DFT results

## AtBr3Hg2 [Cm, monoclinic]
r2SCAN+D3(BJ) results
mean At NN distance: 2.719 Å
mean Br NN distance: 2.504 Å

## At3Br5Hg4 [Cm, monoclinic]
r2SCAN+D3(BJ) results
mean At NN distance: 2.726 Å
mean Br NN distance: 2.501 Å